Computed values

[r²SCAN] Sc5HfAu4 in No. 123: formation energy from the elements = -0.69 eV atom⁻¹
[SevenNet-l3i5 (machine-learned potential)] W2Ir3Ni3 in P-6m2: formation energy from the elements = -0.22 eV atom⁻¹
[r²SCAN] Sc3FeSe6 in No. 148: formation energy from the elements = -1.45 eV atom⁻¹
[r²SCAN] VCoGe in P-43m: formation energy from the elements = -0.09 eV atom⁻¹
[DFT-LDA] SrP in No. 194, starting prototype: NiAs (remark: doubtful: it includes the strain energy of another functional's geometry): formation energy from the elements = -0.62 eV atom⁻¹
[MACE-MPA-0 (machine-learned potential)] GeTiO3 in Amm2: formation energy from the elements = -2.30 eV atom⁻¹
[r²SCAN] Pd2AuSn in P4/mmm: formation energy from the elements = -0.34 eV atom⁻¹
[optB88-vdW] Ta7Ag6 in R-3m (remark: doubtful: it includes the strain energy of another functional's geometry): formation energy from the elements = 0.48 eV atom⁻¹
[WC] CaGaPb in No. 194 (remark: doubtful: it includes the strain energy of another functional's geometry): formation energy from the elements = -0.46 eV atom⁻¹
[GGA-PBEsol] ScSi2 in No. 63: formation energy from the elements = -0.62 eV atom⁻¹
[r²SCAN] SrCa3MgIn3 in No. 160, R3m-type order, 25% pairs of dissimilar atoms: formation energy from the elements = -0.46 eV atom⁻¹
[MACE-MPA-0 (machine-learned potential)] Mg7Tl in P-6m2: formation energy from the elements = -0.01 eV atom⁻¹
[rMS-RPBEl] VNiGa in No. 194: formation energy from the elements = -0.33 eV atom⁻¹
[rVV10] C4N5Se3 in No. 2: formation energy from the elements = 0.45 eV atom⁻¹
[TM] FeSi in No. 191 (remark: doubtful: it includes the strain energy of another functional's geometry): formation energy from the elements = -0.36 eV atom⁻¹; vs experiment: FeSi (FeSi type, P213): formation enthalpy = -19.2 kcal/mol
[r²SCAN] Co2As in No. 139: formation energy from the elements = -0.01 eV atom⁻¹; vs experiment: Co2As (phase not stated): formation enthalpy = -13.5 kcal/mol, or -0.195 eV/atom (298 K)